Calculated properties

| crystal | symmetry | system | method | remark | net magnetic moment μ [μB per atom] |
|---|---|---|---|---|---|
| Fe2Co2Ni3Au5 | Cm | - | BEEF-vdW | - | 0.89 |
| PrLiIn5 | P4/mmm | - | optPBE-vdW | - | 0.35 |
| PdNi5 (11-20) surface | P-6m2 | 7.6 Å thick | HSE | - | 0.77 |
| SrMnO3 | Pm-3m | - | r²SCAN | - | 0.61 |
| ScVSb | - | film, in (001) orientation,, ≈13-Å-thick layer with the outermost Sc substituted by Zr, indices in the ordered crystal's lattice basis | AM05 | - | 0.05 |
| TiAu | - | film, in (100) orientation,, thickness ≈ 14 Å, Cu substituted for the outermost Au | HSE12s | - | 0.79 |
| MoMn2Ga (110) surface | Fm-3m | 4.1 Å thick | r2SCAN+SOC | doubtful | 1.47 |
| TiV2Mn (100) surface | Immm | 4.4 Å thick | r²SCAN | doubtful | 1.29 |
| CmO2 | Fm-3m | (110) surface, 9.5 Å film | GGA-PBEsol | - | 2.00 |
| CoNi5 | Cmmm | - | GGA-PBEsol | - | 0.81 |
| Fe3Pt4Ni2 | C2/m | (001) surface, 7.6 Å film | r²SCAN | - | 1.49 |
| SrNi3 | R-3m | - | r²SCAN | - | 0.25 |
| EuRhAl4Ge2 | P4/mmm | - | r²SCAN | - | 0.86 |
| IrCo2Pt (11-20) surface | R-3m | 7.9 Å thick | HSE | - | 1.30 |
| IrNiO4 | P2/c | (001) surface, 7.5 Å film | GGA-PBEsol | - | 0.04 |
| SrCo2Ga2 (100) surface | I4/mmm | 8.3 Å thick | HISS | doubtful: the run may have ended in a false, metastable or unconverged electronic or spin state | 0.60 |
| La2ZnCrO6 (11-20) surface | R-3 | 11.1 Å thick | HSEsol | - | 0.20 |
| ZrVTe4 | P2/m | - | r2SCAN+rVV10 | - | 0.24 |
| Mn2Fe2Co (010) surface | Fmmm | 7.9 Å thick | HSE | - | 2.99 |
| RuCo2Ni2 (100) surface | C2/m | 10.8 Å thick | GGA-PBEsol | - | 0.88 |
| CoNi2 | - | film, in (0001) orientation,, approximately 12 Å thick, {111} in cubic notation, with platinum replacing the outermost nickel | LDA | - | 0.87 |
| CoAgCu2 | R3m | (11-20) surface, 6.5 Å film | GGA-PBEsol | - | 0.44 |
| Co2Ge | P4/nmm | - | r²SCAN | - | 0.82 |
| Ni3In | P63/mmc | - | r²SCAN | - | 0.22 |